{"compound": "Ti4BiN2S", "space_group": "P-6m2", "system": "(11-20) surface, 8.0 Å film", "method": "WC", "near-Fermi-level density of states (DOS, window half-width ≈ 0.2 eV) [states/eV per atom]": 0.668}
{"compound": "Cu2ZrSTe2", "space_group": "P-1", "system": "neutral Zr-on-Cu antisite (next to 1 Cu, 2 S, 2 Te and 2 Zr), 24-atom cell", "method": "AK13", "total spin magnetic moment of the cell [μB]": 1, "largest atomic spin magnetic moment [μB]": 0.321}
{"compound": "MgNi2IrO6", "space_group": "R3, #146", "system": "Pt atom occupying a Ni lattice site (site 1 of 2), substitution level 1/8", "method": "GAM", "remark": "doubtful: the moment doesn't fit the electron count, so bands are partly filled on this k-mesh", "computed occupied-unoccupied gap [eV]": 0.000}
{"compound": "Sc2Rh4Cu2B", "space_group": "I4/mmm, #139", "system": "C atom occupying a B lattice site, substitution level 1/4", "method": "DFT-PBEsol", "energy of substitution [eV]": 1.05}
{"compound": "Pd8Ga2Ge", "space_group": "Immm, #71", "system": "neutral antisite Ga on the Pd sublattice (next to 2 Ga, 2 Ge and 8 Pd), 33-atom supercell", "method": "DFT-r2SCAN", "mean outward displacement of first-shell atoms from the defect site [Å]": -0.001, "maximum host-atom displacement [Å]": 0.446}
{"compound": "Cu4Hg2Sn2Te7I", "space_group": "Cm, #8", "system": "pair in the far arrangement", "method": "DFT-r2SCAN", "pairwise interaction energy ΔE_int (positive = repulsive) [eV]": -0.157}
{"compound": "VNiGe(100) slab", "space_group": "P21/m, #11", "system": "10.9-Å-thick slab", "method": "r2SCAN+rVV10", "surface energy σ [J/m²]": 2.05}
{"compound": "Au3In", "system": "(001) film, around 10 Å in thickness", "method": "DFT-HSE06", "remark": "doubtful", "near-Fermi-level density of states (DOS, window half-width ≈ 0.2 eV) [states/eV per atom]": 0.317}